Calculated properties

r2SCAN+U run on RuV2O5 (Pmn2_1) (remark: the magnetic order is undecided) finished: net spin moment = 0.16 μB per atom
r2SCAN+U+rVV10 run on Ba4MgScRuMoO12 (Pmmn) finished: net spin moment = 0.00 μB per atom
DFT (r2SCAN) run on Mg3FeInN4 (Pc) finished: net spin moment = 0.00 μB per atom
DFT (r2SCAN) run on SrGaO (P2/m) finished: net spin moment = 0.00 μB per atom
DFT (r2SCAN) run on Sr2LaGaS5 (P-1) finished: net spin moment = 0.00 μB per atom
DFT (r2SCAN) run on ScGeO2(BO3) (P2_1/c) finished: net spin moment = 0.00 μB per atom
r2SCAN+rVV10 run on LaSbSe (Pnma) finished: net spin moment = 0.00 μB per atom
r2SCAN+U run on AgFe4F14 (C2/c) finished: net spin moment = 0.00 μB per atom
r2SCAN+U run on YCu3Ru4O12 (Im-3) (remark: the magnetic order is undecided) finished: net spin moment = 0.40 μB per atom
r2SCAN+rVV10 run on AuRhGe2S6 (R-3m) (remark: the magnetic order is undecided) finished: net spin moment = 0.09 μB per atom
HSEsol run on Cs4Sb2IBr2Cl9 (P4/mmm) finished: net spin moment = 0.00 μB per atom
DFT (r2SCAN) run on ThCN (C2/m) finished: net spin moment = 0.00 μB per atom
DFT (r2SCAN) run on GeRuO3 (C2/c) finished: net spin moment = 0.00 μB per atom
r2SCAN+rVV10 run on Mo2Sb2Te (P-4c2) finished: net spin moment = 0.00 μB per atom
r2SCAN+rVV10 run on Mg5Be7As8 (P3m1) finished: net spin moment = 0.00 μB per atom
DFT (r2SCAN) run on Fe5B12N12Se5 (P-1) finished: net spin moment = 0.00 μB per atom
DFT (r2SCAN) run on BaY2Mg2C3 (P-1) (remark: the magnetic order is undecided) finished: net spin moment = 0.01 μB per atom
DFT (r2SCAN) run on Sr4SnO5 (P2_1) finished: net spin moment = 0.00 μB per atom
DFT (r2SCAN) run on SnGe2 (P-1) finished: net spin moment = 0.00 μB per atom
DFT (r2SCAN) run on YNiC2 (P4/nmm) finished: net spin moment = 0.00 μB per atom
DFT (r2SCAN) run on SiO2 (C2/m) finished: net spin moment = 0.00 μB per atom
DFT (r2SCAN) run on Cr2MnGe (P4/nmm) finished: net spin moment = 0.00 μB per atom
DFT (r2SCAN) run on PtHfIrO6 (Pca2_1) finished: net spin moment = 0.00 μB per atom
DFT (r2SCAN) run on Ca3LaFe4Si4 (P4mm) finished: net spin moment = 0.00 μB per atom